First-principles data

Task: estimate the r²SCAN result for the S_N–V_N pair in α-gallium nitride (charge +1, C1 symmetry, local vibrational mode: the 2nd highest of 3, in a phonon gap).
Answer: fractional contribution of the defect's sulfur atom to the kinetic energy of the mode 0.76, mode KE fraction on one Ga (2.25 Å from defect S) 0.10, mode KE fraction on one Ga (2.28 Å from defect S) 0.05, mode KE fraction on one Ga (2.26 Å from defect S) 0.04 and angle between the c axis and the displacement of the defect S atom 63 degrees